trigonal NiAgPd2Sn2 (P3m1, no. 156); MACE-MPA-0 (machine-learned potential); enthalpy of formation: -0.30 eV/atom
monoclinic Mo2Ir3Co3 (Pm, no. 6), +1.5% strain applied along the [100] axis; DFT (PBEsol); density of electronic states g(E) within roughly 0.2 eV on either side of the Fermi level: 0.822 states/eV per atom; spin polarisation in the vicinity of the Fermi level: 6.75 %; maximum atom-resolved spin moment: 0.590 μB; energy relative to the unstrained structure: 3.644 meV per atom; uniaxial stress (tension positive): 6.047 GPa
rhombohedral Hf2CrMn3 (R-3m, no. 166), +2.4% equibiaxial strain in (10-10); PET-OMat-S (machine-learned potential); volume per atom: 14.7 Å³/atom
tetragonal UNi2Si2 (P4/nmm, no. 129); DFT (PBEsol); bulk modulus B0: 178 GPa
orthorhombic In5GaP3Sb3 (Pmm2, no. 25); DFT (PBEsol); enthalpy of formation: -0.10 eV/atom
monoclinic Mn2Fe2Al7 (C2/m, no. 12); PET-OMat-S (machine-learned potential); volume per atom: 13.5 Å³/atom
rhombohedral Cs3TeO3F3 (R3, no. 146); GAM; average electron effective mass: 0.68 m_e
rhombohedral Fe2Co2Si (R-3m, no. 166), using the Fe2Co2Al cell parameters; r2SCAN meta-GGA; density of electronic states g(E) within roughly 0.2 eV on either side of the Fermi level: 0.470 states/eV per atom; spin polarisation in the vicinity of the Fermi level: -26.38 %; maximum atom-resolved spin moment: 2.867 μB; orbital moment m_orb of the most strongly magnetic element: 0.043 μB
rhombohedral CrNiCo4Al2 (R-3m, no. 166); DFT (PBEsol); density of electronic states g(E) within roughly 0.2 eV on either side of the Fermi level: 1.016 states/eV per atom; spin polarisation in the vicinity of the Fermi level: 30.00 %; shear modulus (VRH average): 75.57 GPa; Young's modulus E in the Hill approximation: 202.1 GPa; stiffness matrix element C11: 374.6 GPa; stiffness matrix element C12: 149.4 GPa
rhombohedral MnPtTe (R3m, no. 160); r2SCAN meta-GGA; density of electronic states g(E) within roughly 0.4 eV on either side of the Fermi level: 0.176 states/eV per atom; maximum atom-resolved spin moment: 4.293 μB
tetragonal Cr2CoGe (P4/mmm, no. 123); HSE06 hybrid DFT; enthalpy of formation: 0.70 eV/atom
cubic Sc2PdZn (Fm-3m, no. 225); DFT (PBEsol); volume per atom: 17.7 Å³/atom